Calculated properties

| Compound | Symmetry | Case | Theory | Remark | Result |
|---|---|---|---|---|---|
| AlTi4N3 | P6_3/mmc, no. 194 | S dopant on a N site (site 2 of 2), 4.17% S doping | DFT-r2SCAN | doubtful | net μ_spin per cell 0.950 μB |
| ordered Sc0.5Al0.5N | R3m, no. 160 | neutral vacant N site (next to 3 Al and 1 Sc), 32-site supercell | SCAN+rVV10 | doubtful: the moment doesn't fit the electron count, so bands are partly filled on this k-mesh | net μ_spin per cell 0.624 μB; maximum spin magnetic moment on a single atom 0.103 μB |
| NiTl2OsO6 | Fm-3m | Ga substituting for Ni, 1 in 4 | SCAN+rVV10 | not the ground state; doubtful: the moment doesn't fit the electron count, so bands are partly filled on this k-mesh | net μ_spin per cell 7.222 μB; maximum spin magnetic moment on a single atom 1.743 μB |
| MoO3-II | P2_1/m, no. 11 | Si dopant on an O site (site 3 of 3), site fraction 1/24 | DFT-r2SCAN | doubtful | net μ_spin per cell 0.445 μB; maximum spin magnetic moment on a single atom 0.066 μB |
| rutile-type SiO2 | - | As dopant on a Si site, site fraction 1/8 | PBEsol+D3 | doubtful | net μ_spin per cell 0.500 μB; maximum spin magnetic moment on a single atom 0.153 μB |
| MoSTe | Pnma | N substituting for S, 1 in 8 | HSE06+D3(BJ) | doubtful | net μ_spin per cell 0.000 μB; maximum spin magnetic moment on a single atom 0.000 μB |
| Ac2MnNiO6 | C2/m | Zn substituting for Mn, 1 in 4 | DFT-PBEsol | - | net μ_spin per cell 15 μB; maximum spin magnetic moment on a single atom 2.707 μB |
| NbTlOF4 | C2, no. 5 | Ge dopant on a Nb site, site fraction 1/4 | SOGGA | - | net μ_spin per cell 1 μB; maximum spin magnetic moment on a single atom 0.700 μB |
| Sr3As2 | C2/m | Sn substituting for As, 1 in 14 | DFT (LDA) | - | net μ_spin per cell 1.059 μB; maximum spin magnetic moment on a single atom 0.385 μB |
| ordered Cd0.8Zn0.2Te | I-4m2, no. 119 | neutral vacant Cd site (site 2 of 2), 30-site supercell | PBEsol+D3(BJ) | doubtful: the moment doesn't fit the electron count, so bands are partly filled on this k-mesh | net μ_spin per cell 0.616 μB; maximum spin magnetic moment on a single atom 0.052 μB |
| Li10N3Br | P-6m2, no. 187 | neutral vacant Li site (12-fold site), 28-site supercell | PBEsol+D3 | - | net μ_spin per cell 1 μB; maximum spin magnetic moment on a single atom 0.442 μB |
| Cs2ZnS2 | Ibam | neutral Cs vacancy, 30-atom cell | r²SCAN+D3(BJ)-ATM | - | net μ_spin per cell 0.983 μB; maximum spin magnetic moment on a single atom 0.187 μB |
| RhTeBr | P3m1 | Pd substituting for Rh, 1 in 9 | DFT-PBEsol | doubtful | net μ_spin per cell 0.000 μB; maximum spin magnetic moment on a single atom 0.000 μB |
| TlCs2Cl5 | I4mm, no. 107 | neutral vacant Cl site (1-fold site), 32-site supercell | r²SCAN+rVV10 | - | net μ_spin per cell 1 μB; maximum spin magnetic moment on a single atom 0.242 μB |
| ordered SnPtS3.5Se0.5 | Pm, no. 6 | Cl dopant on a S site (site 7 of 7), site fraction 1/14 | rVV10 | - | net μ_spin per cell 1 μB; maximum spin magnetic moment on a single atom 0.363 μB |
| ordered AlP0.25As0.75 | I-42m, no. 121 | neutral Al on the As site (site 2 of 2), 64-site supercell | SCAN+rVV10 | - | net μ_spin per cell 2 μB; maximum spin magnetic moment on a single atom 0.164 μB |
| Sr2SnO4 | Cmce | Bi substituting for Sn, 1 in 4 | TASK | - | net μ_spin per cell 1 μB; maximum spin magnetic moment on a single atom 0.192 μB |
| BN | F-43m | Ni substituting for B, 1 in 27 | DFT-r2SCAN | - | net μ_spin per cell 3 μB; maximum spin magnetic moment on a single atom 1.564 μB |
| AgTeO3 | P2_1/m, no. 11 | Bi dopant on a Te site (6-fold site), site fraction 1/8 | DFT-r2SCAN | - | net μ_spin per cell 1 μB; maximum spin magnetic moment on a single atom 0.343 μB |
| Fe3Co5 | P3m1 | Au substituting for Co (site 1 of 5), 20% Au | TASK | doubtful | net μ_spin per cell 16.48 μB |
| ordered GaP0.6As0.4 | Imm2, no. 44 | neutral vacant Ga site (next to 3 As and 1 P), 50-site supercell | DFT-r2SCAN | doubtful: the moment doesn't fit the electron count, so bands are partly filled on this k-mesh | net μ_spin per cell 0.719 μB; maximum spin magnetic moment on a single atom 0.233 μB |
| Al2In4NP5 | Pm, no. 6 | Sn dopant on a P site (site 4 of 5), site fraction 1/10 | HISS | doubtful | net μ_spin per cell 0.250 μB; maximum spin magnetic moment on a single atom 0.071 μB |
| SnSr4O6 | R-3c, no. 167 | In dopant on a Sn site, site fraction 1/4 | DFT-r2SCAN | - | net μ_spin per cell 1 μB; maximum spin magnetic moment on a single atom 0.118 μB |
| wurtzite ZnTe | P63mc | Sc substituting for Zn, 1 in 18 | DFT-r2SCAN | doubtful: the moment doesn't fit the electron count, so bands are partly filled on this k-mesh | net μ_spin per cell 0.750 μB; maximum spin magnetic moment on a single atom 0.462 μB |
| ordered In0.5Ga0.5S0.5Te0.5 | P-6m2, no. 187 | As dopant on a Te site, site fraction 1/8 | DFT (LDA) | doubtful | net μ_spin per cell 0.114 μB; maximum spin magnetic moment on a single atom 0.035 μB |
| CaCuPtO4 | Imma | Cl substituting for O (4-fold site), 1 in 16 | DFT-PBEsol | doubtful: the moment doesn't fit the electron count, so bands are partly filled on this k-mesh | net μ_spin per cell 1.371 μB; maximum spin magnetic moment on a single atom 0.389 μB |
| PtHfSi | Pnma, no. 62 | Mn dopant on a Si site, site fraction 1/8 | AM05 | doubtful: the moment doesn't fit the electron count, so bands are partly filled on this k-mesh | net μ_spin per cell 3.149 μB; maximum spin magnetic moment on a single atom 3.061 μB |
| NiUBa2O6 | Fm-3m, no. 225 | neutral Li in an interstitial position, 40-site supercell | PBEsol+SOC | doubtful: the moment doesn't fit the electron count, so bands are partly filled on this k-mesh | net μ_spin per cell 8.774 μB; maximum spin magnetic moment on a single atom 1.453 μB; magnitude of the largest atomic orbital magnetic moment 0.286 μB |
| rhombohedral BiFeO3 | R3c | Te substituting for Bi, 1 in 6 | DFT-r2SCAN | doubtful | net μ_spin per cell 0.288 μB; maximum spin magnetic moment on a single atom 3.878 μB |
| ZnGa2SnN4 | Pmm2 | neutral Ga vacancy, 32-atom cell | DFT-r2SCAN | - | net μ_spin per cell 2.909 μB; maximum spin magnetic moment on a single atom 0.715 μB |
| Nb3In | Pm-3n | Cr substituting for Nb, 1 in 24 | DFT-PBEsol | doubtful | net μ_spin per cell 3.045 μB |
| scheelite-type BaMoO4 | I41/a | Ru substituting for Mo, 1 in 8 | DFT-r2SCAN | - | net μ_spin per cell 2 μB; maximum spin magnetic moment on a single atom 0.925 μB |